{"compound": "CrMnO8Sb2(010) surface", "space_group": "Cmmm, #65", "system": "d_slab = 9.9 Å", "method": "PBEsol", "remark": "not the ground state", "work function [eV]": 5.7}
{"compound": "Al3Co2Ni(101) surface", "space_group": "P4/mmm, #123", "system": "d_slab = 10.7 Å", "method": "PBEsol", "work function [eV]": 4.2}
{"compound": "SrCo2PAs", "space_group": "I4mm", "system": "(100) surface, 5.7 Å film", "method": "PBEsol", "work function [eV]": 3.9}
{"compound": "GeTh2", "system": "(101)-cut slab, thickness ~12 Å, Sn replacing the outermost Ge atoms", "method": "r²SCAN", "work function [eV]": 3.4}
{"compound": "S8TaZr3", "space_group": "R-3m, #166", "system": "2D form, 1-layer", "method": "HSE12", "work function [eV]": 5.2}
{"compound": "Ca3Au4Ge2", "space_group": "C2/m", "system": "(001) surface, 15.9 Å film", "method": "HSE06", "work function [eV]": 3.6}
{"compound": "Mn5Ta4V(101) surface", "space_group": "P4/mmm, #123", "system": "d_slab = 5.9 Å", "method": "r²SCAN", "work function [eV]": 3.9}
{"compound": "NTaV2(001) surface", "space_group": "C2/m, #12", "system": "d_slab = 11.3 Å", "method": "AM05", "work function [eV]": 2.8}
{"compound": "Ba6IrO2(010) surface", "space_group": "C2/m, #12", "system": "d_slab = 6.5 Å", "method": "HSE06", "work function [eV]": 2.1}
{"compound": "B6MoZr2(10-10) surface", "space_group": "P6/mmm, #191", "system": "d_slab = 13.9 Å", "method": "r²SCAN+SOC", "work function [eV]": 4.1}
{"compound": "CaPtSi(001) surface", "space_group": "P2_13, #198", "system": "d_slab = 12.6 Å", "method": "HSEsol", "work function [eV]": 3.8}
{"compound": "Ni2Ti3W(101) surface", "space_group": "P4/mmm, #123", "system": "d_slab = 11.7 Å", "method": "LDA", "work function [eV]": 3.8}
{"compound": "Pd2SbY(11-20) surface", "space_group": "P6_3/mmc, #194", "system": "d_slab = 11.3 Å", "method": "r²SCAN+SOC", "work function [eV]": 4.1}
{"compound": "F4Pd", "system": "2D form", "method": "r²SCAN+rVV10", "work function [eV]": 9.5}
{"compound": "CoCu2Al3", "space_group": "P3m1", "system": "(11-20) surface, 5.4 Å film", "method": "r²SCAN", "work function [eV]": 4.3}
{"compound": "Co2MoSi3Ti3(010) surface", "space_group": "Amm2, #38", "system": "d_slab = 5.4 Å", "method": "optPBE-vdW", "work function [eV]": 4.2}
{"compound": "PdSi3Sr(100) surface", "space_group": "I4mm, #107", "system": "d_slab = 4.3 Å", "method": "HSEsol", "remark": "doubtful", "work function [eV]": 3.9}
{"compound": "Au2NpSi2(100) surface", "space_group": "I4/mmm, #139", "system": "d_slab = 4.2 Å", "method": "PBEsol", "work function [eV]": 4.3}
{"compound": "Mg2Y3Sc", "space_group": "P4/mmm", "system": "(101) surface, 13.9 Å film", "method": "LDA", "remark": "doubtful: the cells may differ in a second way, such as a distortion that only some of them made, so their differences needn't come from the stated change", "work function [eV]": 3.4}
{"compound": "CaLa2Ni2(100) surface", "space_group": "Cmmm, #65", "system": "d_slab = 6.2 Å", "method": "r²SCAN+rVV10", "work function [eV]": 2.9}
{"compound": "Au3Pt(110) surface", "space_group": "Pmmm, #47", "system": "d_slab = 11.6 Å", "method": "r²SCAN", "work function [eV]": 5.4}
{"compound": "CGaMo2(11-20) surface", "space_group": "R3m, #160", "system": "d_slab = 7.5 Å", "method": "r²SCAN", "work function [eV]": 4.0}
{"compound": "CaGaRhY(010) surface", "space_group": "Amm2, #38", "system": "d_slab = 8.1 Å", "method": "r²SCAN", "work function [eV]": 3.0}
{"compound": "AgGaLaSc(110) surface", "space_group": "F-43m, #216", "system": "d_slab = 10.1 Å", "method": "HISS", "work function [eV]": 3.2}
{"compound": "BiCs2F6(110) surface", "space_group": "Fm-3m, #225", "system": "d_slab = 9.9 Å", "method": "r²SCAN", "work function [eV]": 5.8}
{"compound": "CaCuO2", "space_group": "Cmmm", "system": "(110) surface, 13.5 Å film", "method": "HISS", "work function [eV]": 6.7}
{"compound": "Ti3W4(010) surface", "space_group": "Fmm2, #42", "system": "d_slab = 11.3 Å", "method": "r²SCAN+rVV10", "work function [eV]": 4.8}
{"compound": "MnRhTe", "space_group": "F-43m", "system": "(110) surface, 6.4 Å film", "method": "WC", "work function [eV]": 4.2}
{"compound": "Ge2Te3", "system": "Al substituting for Ge (4-fold site) in a sheet, 6.25% Al", "method": "r²SCAN", "work function [eV]": 5.1}
{"compound": "C4HfNb2V(100) surface", "space_group": "I4/mmm, #139", "system": "d_slab = 11.1 Å", "method": "r²SCAN+SOC", "work function [eV]": 3.7}
{"compound": "In4MgSr5(110) surface", "space_group": "P4/mmm, #123", "system": "d_slab = 5.7 Å", "method": "PBEsol", "work function [eV]": 2.7}
{"compound": "MgHfAs2", "system": "(11-20) film, about 8 Å thick (on the ordered crystal's own axes), with Sb for the outermost As", "method": "PBEsol", "work function [eV]": 4.5}